DFT results

formula & system & theory & remark & Gibbs free energy barrier at 25 °C (largest rise from the reactants or any preceding minimum) [kJ/mol] \\
\hline
the aqueous cleavage of the Si-C bond of Si(OH)3-CH2SiH3 (a cluster model of SiC or SiCO) by acid hydrolysis with H3O⁺ & 3 further explicit waters, etchant at 1 mol/L, an alternative to the lowest path found, direct path with no adduct & r2SCAN-D4/SMD//B3LYP-D4 & this method missed its lab check; probably too high, as the hydronium must stay beside the bond & 146.1 \\